Calculated properties

With HSE, we obtain for monoclinic MnVO₄ (Pc, #7) a sizes of the largest moments within atomic spheres (Mn) of 3.31 μB and a sizes of the largest moments within atomic spheres (V) of 0.13 μB.
Calculations on tetragonal Sr₂AlMoO₆ (I4/mmm, #139) with HSE yield a sizes of the largest moments within atomic spheres (Mo) of 0.48 μB.
With HSE, we obtain for spiroffite (Mn₂Te₃O₈) a sizes of the largest moments within atomic spheres (Mn) of 4.19 μB.
Calculations on monoclinic LuMoO₄ (C2/c, #15) with HSE yield a sizes of the largest moments within atomic spheres (Mo) of 0.48 μB.
With HSE, we obtain for Mn2ZrNbO8 (Cmmm) a sizes of the largest moments within atomic spheres (Mn) of 3.07 μB.
With HSE, we obtain for NiPNO5 (Pmn21) a sizes of the largest moments within atomic spheres (Ni) of 1.68 μB.
Calculations on monoclinic Li₂Ca₃BiO₆ (C2/m, #12) with HSE yield a sizes of the largest moments within atomic spheres (O) of 0.15 μB and a sizes of the largest moments within atomic spheres (Bi) of 0.13 μB.
With HSE, we obtain for monoclinic C₁₅H₁₇CuN₅O (P2₁, #4) a sizes of the largest moments within atomic spheres (Cu) of 0.67 μB.
Calculations on Fe3B7O14 (Cc) with HSE yield a sizes of the largest moments within atomic spheres (Fe) of 3.84 μB and a sizes of the largest moments within atomic spheres (O) of 0.16 μB.
With HSE, we obtain for tetragonal Cs₃CoF₅ (I4/mcm, #140) a sizes of the largest moments within atomic spheres (Co) of 2.52 μB.
With HSE, we obtain for KHgF4 (I4/mcm) a sizes of the largest moments within atomic spheres (Hg) of 0.35 μB and a sizes of the largest moments within atomic spheres (F) of 0.17 μB.
With HSE, we obtain for trigonal AcRh₂O₆ (P3̄1m, #162) a sizes of the largest moments within atomic spheres (Rh) of 0.68 μB and a sizes of the largest moments within atomic spheres (O) of 0.20 μB.